First-principles data

Crystal; Symmetry; System; Functional; Result; expt.
PbSiCSn; Pmm2; on the lattice of GeSiCSn; DFT-PBEsol; density of states N(E) averaged over approximately E_F ± 0.2 eV 0.303 states/eV per atom; -
TlGaSSe; P3m1; +0.75% uniaxial strain along [1-100]; r2SCAN+D3(BJ); cell volume per atom 25.7 Å3/atom; -
tetragonal Fe2Ni9Pb; P4/mmm, No. 123; lattice parameters set to Fe2Ni9Ge values; DFT-r2SCAN; "elastic stiffness coefficient c13 211.2 GPa; elastic stiffness coefficient c33 343.1 GPa; elastic stiffness coefficient c44 138.0 GPa; highest spin magnetic moment among all atomic sites 3.170 μ_B; Hill-averaged Poisson ratio 0.315; isotropic aggregate V_P 6.177 km s⁻¹"; -
trigonal Ga2Al4AsP5; P3m1, No. 156; -; PET-OMAD-S (machine-learned potential); enthalpy of formation -0.48 eV/atom; -
orthorhombic CdGePSb; I212121, No. 24; lattice parameters set to CdGePAs values; DFT-HSE06; computed band gap E_g 0.93 eV; -
2H-WSe2; -; -; DFT-HSE06; computed band gap E_g 1.49 eV; band gap 1.2 eV (layer-type)
tetragonal CsKOsO4; I-4, No. 82; lattice parameters set to CsRbOsO4 values; DFT-HSE06; computed smallest valence-to-conduction band gap at the same k-point 2.589 eV; -
trigonal MgAt2; P-3m1, No. 164; -; r2SCAN+D3(BJ); conduction-band effective mass 0.17 mₑ; -